DFT results

Compound; Symmetry; Case; Functional; Remark; Result
homogeneous gas-phase protolytic reaction between HfI4 and PH3 producing Hf(PH2)I3 and HI; -; -; ωB97X-D3(BJ); -; "distance between the newly bonded Hf and P atoms in the first product 2.52 Å; Hf-P Mayer BO (bond formed, product 1) 1.15; Hf Hirshfeld charge (first product) 0.42 e; distance between the newly bonded H and I atoms in the second product 1.61 Å; H–I Mayer bond order in the second product (new bond) 0.99"
restructured clean m-ZrO2(001) after adsorption of 2.8 HF molecules per nm²; -; simulation cell with a 1.07 nm² cross-section parallel to the surface; r2SCAN+rVV10; "a rebuilt layer, which a real surface needn't reach; from a provisional projection"; "ICOHP(F-Zr), mean for added F bonded to 2 Zr -3.41 eV; ICOBI bond index of the F–Zr bonds, averaged over added F with Zr coordination number 2 0.37"
gas-phase ligand exchange between TiF4 and BBr3 to form TiBrF3 and BBr2F; -; -; ωB97M-V//ωB97X-D3(BJ); -; "Eckart tunneling correction factor for the highest transition state at 100 °C 1; Eckart tunneling correction factor for the highest transition state at 200 °C 1; Eckart tunneling correction factor for the highest transition state at 300 °C 1; Eckart tunneling correction factor for the highest transition state at 400 °C 1"
HfO2 (hafnium dioxide); Pca21; Fe_i, using elemental reference phases for the atomic chemical potentials; HSE; "a lower state may be missing; a hybrid suits this metal reservoir poorly; not checked against measurements"; "ΔE_f(q = 0) with the Fermi energy at the VBM 4.83 eV; ΔE_f(q = -1) with the Fermi energy at the VBM 9.75 eV; ΔE_f(q = -2) with the Fermi energy at the VBM 15.23 eV"
amorphous In-Ga-Zn-O (In:Ga:Zn = 1:2:1); -; "In atom (bonded to 6 O; to 7 O without the defect; 2.39 Å from the defect) at interstitial H (charge +1; as a hydroxyl; nearest metals Zn at 2.3 Å, In at 2.4 Å, Ga at 2.6 Å, In at 2.6 Å and Ga at 2.8 Å)"; r²SCAN; "such values missed their lab check, which had only other elements; a learned potential made the glass"; "¹¹⁵In NMR quadrupolar coupling parameter C_Q -115 MHz; EFG tensor asymmetry 0.23"
bare Al(111); -; "surface Al atom (bonded to 6 Al, and to N of the adsorbate; 0.6 Å above the adsorbate-free surface's top heavy atom; one of 2 alike) beside intact adsorbed Sn(NMe2)4, coverage 0.91 per nm²"; RPBE ΔSCF on r2SCAN+rVV10 geometries; "its lab check passed, but had no case like this; partly dissociated, with a bond stretched by over 18%; at best metastable, as a reacted form is lower"; "Al 2p3/2 core-level binding energy (CLBE, Fermi-level reference, aligned to one measured peak) 72.83 eV; ΔBE(Al 2p3/2) vs. the substrate peak 0.18 eV"
outward hopping of C atoms at the TiSi(210) surface with Si/Ti termination; -; axes b < c < a, 1.0 C atoms/nm², from its most stable site 2.15 to 4.3 Å deep to that up to 2.15 Å deep; RPBE on rescaled rev-vdW-DF2 geometries; not checked against measurements; effective barrier for the overall process, ZPE not included 1.36 eV
intermediate of the gas-phase oxidative addition TaHCp2 + GeH4 → TaH2(GeH3)Cp2; -; total spin 1, having the pre-existing bonds as well as the new ones; ωB97X-D3(BJ); -; "r_Ge–H (bond cleaved in the reaction) 1.78 Å; Ge-H MBO (bond broken on reaction) 0.38; Ta–Ge distance (bond formed in the reaction) 2.71 Å; Mayer bond order of the Ta–Ge bond formed in the reaction 0.72; Ta–H distance (bond formed in the reaction) 1.83 Å; Mayer bond order of the Ta–H bond formed in the reaction 0.53"
amorphous InGaZnO4 (cooled at 3 K/ps); -; "Zn atom (bonded to 4 O and 1 H; to 4 O without the defect; 1.89 Å from the defect) at an O vacancy holding one H (charge -1; as H on metal; the missing O was bonded to 2 Ga and 2 Zn; nearest metals Ga at 1.6 Å, Zn at 1.7 Å, Zn at 2.0 Å, Ga at 2.5 Å and Zn at 3.4 Å)"; LAK on r2SCAN geometries; "such values missed their lab check; a learned potential made the glass; it may ionize in a larger cell; metals trap two of the electrons, and in HSE06 such forms are almost never as stable as charge +1"; ⁶⁷Zn quadrupolar coupling constant C_Q -15.6 MHz
Ru (ruthenium metal); P63/mmc; brittle cleavage parallel to the (11-22) crystallographic plane; r²SCAN; "this method missed its lab check; leaves out plastic flow and lattice trapping"; "ideally brittle (Griffith) mode I toughness, minimised over crack front orientation 1.91 MPa m^0.5; maximum Griffith mode-I fracture toughness over crack-front directions 1.94 MPa m^0.5"
cubic gallium(III) arsenide; -; As_Ga–N_As complex, charge 0, C3v symmetry, local vibrational mode: the 2nd highest of 2; RPBE at r2SCAN's lattice; may lie within the host's longitudinal optical band; harmonic frequency calculated in the 64-atom host supercell with one k-point 295 1/cm
gas-phase dissociative electron attachment e⁻ + BMe2(dmae) → BMe(dmae)⁻ (rearranged) + CH3; -; dmae: 2-dimethylaminoethoxo; B2GP-PLYP-D3(BJ)//ωB97X-D3(BJ); not checked against measurements; 0 K thermochemical limit for the reaction 4.32 eV
F-modified MgO(100) (O → 2 F, 11.4 per nm²), initially bare; -; recoil ejection of MgF from the surface, outward-normal kick to the whole MgF group incl. shared ligands, 4 Mg-F and 1 F-Mg bonds to the surface, Mg 0.45 Å below the highest atom, 1.41 nm² cell, 0 K, single trajectory at 13.8 eV recoil; r2SCAN molecular dynamics; -; "normal component of the MgF kinetic energy after 6.96 fs 12.88 eV; normal component of the MgF kinetic energy after 14.26 fs 11.18 eV; normal component of the MgF kinetic energy after 20.67 fs 9.55 eV; normal component of the MgF kinetic energy after 28.68 fs 7.70 eV; normal component of the MgF kinetic energy after 38.25 fs 5.98 eV; normal component of the MgF kinetic energy after 49.17 fs 4.53 eV"
bare β-Ga2O3(010); -; reaction H2 → H* + H* (dissociative adsorption), cell cross-section 1.37 nm² parallel to the surface; r2SCAN+rVV10; "this method missed its lab check on barriers; a product with both H on O may be much lower"; barrier for the reverse reaction 0.85 eV
Sc on S's site in free-standing monolayer 2H-WS2; -; -; HSE; "the spin is unsure; such sites, shapes and spins missed their lab check"; total spin magnetization for charge state +1 0.0 μB
W (wolfram); Im-3m; ordered alloy with Bi substituting for 1 of 16 W atoms, uncharged W15Bi ordered cell, symmetry Pm-3m; r²SCAN; good to about 1 Å³; (V_alloy − V_host) per Bi atom 6.1 Å^3